formula & space group & theory & result \\
\hline
ordered Hf₀.₅Zr₀.₅PdAuIn & P4̄m2 & r2SCAN & number of electrons in occupied 5d states per Au atom 9.5; gold 5d band centre (filled states only, Fermi level at zero) -5.47 eV; number of electrons in occupied 5s states per In atom 1.2; indium 5s band centre (filled states only, Fermi level at zero) -6.58 eV; number of electrons in occupied 5p states per In atom 2.5; indium 5p band centre (filled states only, Fermi level at zero) -3.39 eV \\
Sr₂Rh₂Ga₃ intermetallic & C2/m & r2SCAN & second-order elastic constant C11 97.0 GPa; second-order elastic constant C12 46.7 GPa; second-order elastic constant C13 41.7 GPa; second-order elastic constant C22 135 GPa; second-order elastic constant C23 76.1 GPa; second-order elastic constant C33 122 GPa \\